Simulation summary

A Zn atom (bonded to 4 O; 3.07 Å from the defect) at an O vacancy holding one H (charge -1; as H on metal; the missing O was bonded to 4 Zn; nearest metals Zn at 1.6 Å, Zn at 1.8 Å, Zn at 2.1 Å, Zn at 2.3 Å and Zn at 3.1 Å) in amorphous Ga-Zn-O with Ga:Zn = 1:5 was studied in r2SCAN meta-GGA (remark: such values missed their lab check; a learned potential made the glass; it may ionize in a larger cell; metals trap two of the electrons, and in HSE06 such forms are almost never as stable as charge +1), where its quadrupole coupling C_Q of ⁶⁷Zn equals 29.2 MHz and its field-gradient asymmetry η equals 0.50. A Zn atom (bonded to 4 O; 3.12 Å from the defect) at interstitial H (charge -1; as a hydroxyl; nearest metals Zn at 2.4 Å, Zn at 2.4 Å, Zn at 2.5 Å, Zn at 2.6 Å and Zn at 2.6 Å) in amorphous In-Zn oxide (In:Zn = 1:5) was studied in LAK on r²SCAN geometries (remark: such values missed their lab check; a learned potential made the glass; it may ionize in a larger cell; metals trap two of the electrons, and in HSE06 such forms are almost never as stable as charge +1; includes a lasting rearrangement of the glass), where its quadrupole coupling C_Q of ⁶⁷Zn equals -13.4 MHz. A Zn atom (neighbours O at 1.98, 2.01 and 2.13 Å; H at 1.66 Å; nearest metal In at 2.72 Å; 1.66 Å from the defect) at an O vacancy with one H 2.5 Å away (charge -1; as H on metal; the missing O was bonded to 1 In and 3 Zn; the metals nearest to the vacant site are In at 1.6 Å, Zn at 1.8 Å, Zn at 1.8 Å, Zn at 2.1 Å and In at 3.4 Å) in amorphous In-Zn-O with In:Zn = 1:2 was studied in HSE06 on r²SCAN geometries (remark: such values missed their lab check; a learned potential made the glass; it may ionize in a larger cell; metals trap two of the electrons, and in HSE06 such forms are almost never as stable as charge +1), where its quadrupole coupling C_Q of ⁶⁷Zn equals 19.2 MHz and its field-gradient asymmetry η equals 0.88. Within HSE06 on r²SCAN geometries, a Zn atom (bonded to 4 O and 1 H; to 5 O without the defect; 1.72 Å from the defect) at an O vacancy holding two H (charge 0; as two H on metals; the missing O was bonded to 2 In, 1 Ga and 1 Zn; nearest metals Zn at 2.1 Å, Ga at 2.1 Å, In at 2.2 Å, In at 2.3 Å and In at 3.4 Å) in amorphous mixed oxide of indium, gallium and zinc in the atomic proportions 5:1:3 (remark: such values missed their lab check; a learned potential made the glass) is found to have a quadrupole coupling C_Q of ⁶⁷Zn of 15.2 MHz. Within r²SCAN with semicore states, a Zn atom (bonded to 5 O at 1.96 to 2.23 Å) in amorphous Ga-Zn-O with Ga:Zn = 2:1 (melt-quench model no. 3, without defects) (remark: such values missed their lab check; a learned potential made the glass) is found to have a quadrupole coupling C_Q of ⁶⁷Zn of 23.9 MHz. A Zn atom (bonded to 4 O; 2.49 Å from the defect) at interstitial H (charge -1; as a hydroxyl; nearest metals Zn at 2.5 Å, Zn at 2.6 Å, In at 2.8 Å, Ga at 2.9 Å and Zn at 3.1 Å) in amorphous InGaZnO4 of low density (5.24 g/cm³) was studied in HSE06 on r²SCAN geometries (remark: such values missed their lab check; a learned potential made the glass; the structure isn't a minimum in HSE06; metals trap two of the electrons, and in HSE06 such forms are almost never as stable as charge +1), where its quadrupole coupling C_Q of ⁶⁷Zn equals -24.1 MHz. A Zn atom (bonded to 4 O; to 5 O without the defect; 2.58 Å from the defect) at an O vacancy with one H 4.0 Å away (charge -1; as H on metal; the missing O was bonded to 2 Ga and 2 Zn; the metals nearest to the vacant site are Ga at 1.3 Å, Zn at 1.8 Å, Zn at 2.0 Å, Zn at 3.1 Å and Ga at 3.6 Å) in amorphous mixed oxide of indium, gallium and zinc in the atomic proportions 1:3:6 was studied in HSE06 on r²SCAN geometries (remark: such values missed their lab check; a learned potential made the glass; metals trap two of the electrons, and in HSE06 such forms are almost never as stable as charge +1; includes a lasting rearrangement of the glass), where its quadrupole coupling C_Q of ⁶⁷Zn equals 30.1 MHz. Within LAK on r²SCAN geometries, a Zn atom (bonded to 4 O; 3.94 Å from the defect) at an O vacancy holding two H (charge +2; as one H on metal and a hydroxyl; the missing O was bonded to 2 In and 1 Zn; nearest metals Zn at 1.9 Å, In at 2.3 Å, In at 2.5 Å, Zn at 2.7 Å and In at 3.4 Å) in amorphous In-Zn-O with In:Zn = 5:1 (remark: such values missed their lab check; a learned potential made the glass; the sign means little, as η is near 1) is found to have a quadrupole coupling C_Q of ⁶⁷Zn of 23.4 MHz.